At the DLPNO-CCSD(T)/CBS//B3LYP-D4 plus ωB97M-V/SMD solvation level, the Si-N bond-breaking step in wet etching of hydrogen-rich nitride or polysilazane by water alone (cluster model SiH₂(NH₂)-NHSiH₃) (in neat water with 3 additional explicit waters, associative route) (remark: this method missed its lab check; the change with temperature is unreliable; ωB97M-V's Si-N barriers are far below those from measured etch rates) shows a log10 k (Eyring, per bond, k in s⁻¹, 80 °C, pure water) of -1.8 and a log10 k (Eyring, per bond, k in s⁻¹, 160 °C, pure water) of -0.7.

At the r2SCAN-D4//PBE0-D3(BJ) level, the gas-phase reaction SOCl2 → SCl2 + O (remark: not checked against measurements) shows a bond dissociation energy at 298 K (as an enthalpy) of 457.4 kJ mol⁻¹.

At the transition-state theory on rev-vdW-DF2//r2SCAN+rVV10 level, bis(ethylbenzene)molybdenum adsorbed on a full inhibitor layer of 3-hexyne (bound by hexyne → C6H9* + ½ H2; 3.4 per nm²), less one molecule per cell, on clean (110) surface of tungsten (10 Pa gas pressure, 1.48 nm² cell) (remark: not checked against measurements; a structure isn't fully relaxed; with estimated vibrations) shows a lg θeq for molecular adsorption at 250 °C, with no reactions considered of -6.5.

According to PBE0-D3(BJ), the gas-phase reaction SiMe(OMe)3 → SiHMe(OMe)2 + HCHO (remark: not checked against measurements) has a reaction enthalpy at 298 K of 209.9 kJ mol⁻¹ and a reaction entropy change at 298 K, 1 bar of 157 J/(mol K).

According to rev-vdW-DF2 with spin-orbit coupling, a parallel bilayer of PtSe2 on GaSe in AbbA BcA stacking (sites lettered from the bottom, anions in capitals, strained to a common lattice) (remark: not checked against measurements) has a theoretical band-gap energy of 1.0 eV.

According to PBE0-D3(BJ) on r2SCAN+rVV10 geometries, the reaction Si-C + HBr → Si-Br + H-C of one molecule with one Si-C bond in hydrogenated amorphous silicon carbonitride (a-SiCN:H, 39 at.% H, Si₃₆N₂₂C₂₈H₅₄ cell) (at a representative 1.91 Å Si–C bond, with the attacked Si coordinated by 1 N and 3 C, and the leaving C by 4 Si at 99°, 102° and 108° to that bond) (remark: the glass is a bond-switching model; the molecule splits at another bond first) has a theoretical Eg(Γ) of the product cell of 5.23 eV.

At the r2SCAN+rVV10 level, the etch step (*Si)2(*SiH)SiH + H2O2(g) → (*Si)2SiH(OH) + *SiH(OH) (H2O2 breaking the Si-Si dimer bond) on Si(100)-(2×1) slab fully H-capped at the dimers, one H per dimer atom (surface area of 1.18 nm² per cell) (remark: not checked against measurements; other bonds change too) shows a reaction energy ΔEr from the isolated reactants to the product of -5.04 eV.

According to DFT (r2SCAN), a Ga atom (bonded to 5 O at 1.83 to 2.21 Å) in non-crystalline InGaZnO₄ formed by cooling at 3 kelvin per picosecond (undefected host, quenched structure no. 1) (remark: such values missed their lab check; a learned potential made the glass) has a C_Q(⁷¹Ga) of -13.1 MHz and an electric field gradient asymmetry parameter of 0.64.

According to hybrid DFT (HSE06), Sb_Ga defect in a free-standing GaS monolayer (remark: a lower bound, as the guest's own compounds aren't counted; not checked against measurements) has a zero-charge defect formation energy, gallium-rich growth conditions, solid Sb as reference phase of 2.92 eV and a zero-charge defect formation energy, sulfur-rich growth conditions, solid Sb as reference phase of 1.38 eV.

At the r2SCAN-D4//ωB97X-D3(BJ) level, the splitting of a free SnFCl₃ molecule into neutral SnCl₃ and F fragments (remark: not checked against measurements) shows a BDE at 0 K of 4.52 eV.

According to HSE06 on r2SCAN geometries, an O atom (bonded to 1 In and 3 Zn; 2.67 Å from the defect) at an O vacancy holding one H (charge +1; as H on metal; the missing O was bonded to 2 In and 2 Zn; nearest metals In at 1.9 Å, Zn at 1.9 Å, In at 2.4 Å, Zn at 2.4 Å and Zn at 3.7 Å) in amorphous In-Ga-Zn oxide (In:Ga:Zn = 2:1:3) (remark: such values missed their lab check; a learned potential made the glass) has a ¹⁷O quadrupole coupling constant (C_Q) of -1.97 MHz.

According to transition-state theory on ωB97M-V//r2SCAN+rVV10 with a CCSD(T) cluster correction, the reaction O-H* + SiH3(NiPr2) → O-SiH3* + HNiPr2 (first ligand exchange) on α-cristobalite SiO2(101) with 4.9 single silanols per nm² (1.63 nm² cell) (remark: r2SCAN+rVV10 missed its lab check on barriers) has a common logarithm of the rate constant in s⁻¹ for the adsorbed reactant to cross the barrier at 100 °C of 6.6, a common logarithm of the rate constant in s⁻¹ for the adsorbed reactant to cross the barrier at 200 °C of 7.8, a common logarithm of the rate constant in s⁻¹ for the adsorbed reactant to cross the barrier at 300 °C of 8.5 and a common logarithm of the rate constant in s⁻¹ for the adsorbed reactant to cross the barrier at 400 °C of 9.1.

According to ωB97M-V//ωB97X-D3(BJ), the gas-phase dissociation ZrCl2(NH2)⁻ → ZrCl2 + NH2⁻ (remark: not checked against measurements) has an E_diss at 0 K of 4.81 eV.

At the scalar-relativistic Hartree-Fock level, an isolated neutral Na–Al atom pair (lowest electronic state found, relative to the separated-atom limit) (remark: not checked against measurements) shows an energy relative to the separated atoms at R = 0.1 Å of 10706.8 eV, an energy relative to the separated atoms at R = 0.125 Å of 7525.3 eV, an energy relative to the separated atoms at R = 0.15 Å of 5567.8 eV, an energy relative to the separated atoms at R = 0.2 Å of 3331.4 eV, an energy relative to the separated atoms at R = 0.25 Å of 2116.4 eV and an energy relative to the separated atoms at R = 0.3 Å of 1401.8 eV.

According to B2GP-PLYP-D3(BJ)//ωB97X-D3(BJ), the gas-phase dissociative ionization e⁻ + Hf(OEt) → Hf⁺ + OEt + 2 e⁻ (remark: not checked against measurements; an atom's spin-orbit lowering may be too small; a structure keeps a stray imaginary mode) has a thermochemical threshold at 0 K of 11.80 eV.

At the r2SCAN on r2SCAN+rVV10 geometries level, the reaction Si-Si + HF → Si-F + H-Si of one molecule with one Si-Si bond in silicon-rich amorphous SiN:H network in which H makes up 13% of the atoms (Si₅₂N₅₆H₁₆ cell) (for one 2.41 Å bond taken as typical, with Si (coordinated to 3 N and 1 Si, at 107°, 110° and 111° to the bond) displaced from the attacked Si (coordinated to 1 H, 2 N and 1 Si)) (remark: barely checked against measurements; the glass is a bond-switching model; other bonds change too; probably about 0.2 eV too low, to judge by coupled cluster on molecules) shows an energy of the transition state with respect to the separated reactants (free molecule and glass) of 1.64 eV and a barrier height from the molecule's lowest-energy configuration adjacent to the bond of 1.55 eV.